First-principles data

Compound  Space group  Theory  Remark  Maximum zone-center phonon frequency (no LO-TO splitting) [cm^-1]
trigonal YSc2N3  P-3m1, #164  r2SCAN+rVV10  without LO-TO splitting  639